First-principles data

| Formula | Space group | Case | Theory | ΔE_sub [eV] |
|---|---|---|---|---|
| C5 Ta2 W3 | #8 | vanadium replacing tungsten (site 2 of 2), on 1 of 9 sublattice sites | r²SCAN | 0.3 |